Calculated properties

| Compound | Case | Theory | Remark | Result |
|---|---|---|---|---|
| non-crystalline Ga-Zn oxide of metal composition Ga:Zn = 5:1 | Ga atom (bonded to 5 O; 3.96 Å from the defect) at an O vacancy holding two H (charge +2; as one H on metal and a hydroxyl; the missing O was bonded to 2 Ga and 1 Zn; nearest metals Ga at 1.8 Å, Ga at 2.1 Å, Zn at 2.5 Å, Ga at 2.9 Å and Ga at 3.1 Å) | r2SCAN meta-GGA | such values missed their lab check; a learned potential made the glass; the sign means little, as η is near 1 | quadrupole coupling C_Q of ⁷¹Ga -19.2 MHz; field-gradient asymmetry η 0.95 |
| amorphous Ga2O3 (a-Ga2O3) | Ga atom (bonded to 4 O; 3.40 Å from the defect) at an O vacancy holding one H (charge -1; as H on metal; the missing O was bonded to 3 Ga; nearest metals Ga at 2.0 Å, Ga at 2.0 Å, Ga at 2.6 Å, Ga at 2.7 Å and Ga at 3.0 Å) | LAK on r2SCAN geometries | such values missed their lab check; a learned potential made the glass; metals trap two of the electrons | quadrupole coupling C_Q of ⁷¹Ga 11.9 MHz |
| amorphous In-Ga oxide (In:Ga = 1:5) | Ga atom (bonded to 4 O; 3.66 Å from the defect) at an O vacancy holding two H (charge +2; as one H on metal and a hydroxyl; the missing O was bonded to 3 Ga; nearest metals Ga at 1.8 Å, Ga at 2.1 Å, Ga at 2.1 Å, Ga at 3.1 Å and Ga at 3.6 Å) | HSE06 on r2SCAN geometries | such values missed their lab check; a learned potential made the glass | quadrupole coupling C_Q of ⁷¹Ga 20.6 MHz |
| amorphous In-Ga oxide (In:Ga = 1:2) | Ga atom (bonded to 5 O at 1.88 to 2.06 Å), defect-free, quenched sample 7 | HSE06 on r2SCAN geometries | such values missed their lab check; a learned potential made the glass | quadrupole coupling C_Q of ⁷¹Ga 16.0 MHz |
| non-crystalline Ga-Zn oxide of metal composition Ga:Zn = 2:1 | Ga atom (bonded to 4 O; 2.96 Å from the defect) at an O vacancy holding one H (charge -1; as H on metal; the missing O was bonded to 2 Ga and 1 Zn; nearest metals Zn at 1.8 Å, Ga at 1.8 Å, Ga at 2.4 Å, Ga at 3.0 Å and Ga at 3.2 Å) | r2SCAN meta-GGA | such values missed their lab check; a learned potential made the glass; it may ionize in a larger cell; metals trap two of the electrons; the sign means little, as η is near 1 | quadrupole coupling C_Q of ⁷¹Ga -18.7 MHz; field-gradient asymmetry η 0.90 |
| amorphous phase of In-Ga-Zn-O with 2:3:1 cation stoichiometry | Ga atom (bonded to 5 O at 1.85 to 2.03 Å), defect-free, quenched sample 3 | HSE06 on r2SCAN geometries | such values missed their lab check; a learned potential made the glass | quadrupole coupling C_Q of ⁷¹Ga 20.4 MHz |
| amorphous In-Ga-Zn oxide (In:Ga:Zn = 1:4:1) | Ga atom (bonded to 4 O; 3.98 Å from the defect) at an O vacancy (charge 0; the missing O was bonded to 2 Ga and 1 Zn; nearest metals Ga at 1.5 Å, Ga at 1.6 Å, Zn at 2.2 Å, Zn at 3.6 Å and Zn at 3.6 Å) | HSE06 on r2SCAN geometries | such values missed their lab check; a learned potential made the glass | quadrupole coupling C_Q of ⁷¹Ga -27.4 MHz |